PBEsol run on WTeO6 (space group P4/mmm) finished: electron effective mass = 0.25 m₀